{"compound": "ZrSSe", "space_group": "P2/m, No. 10", "system": "ultrathin sheet, 2 layers", "method": "vdW-DF", "ionization energy [eV]": 5.92}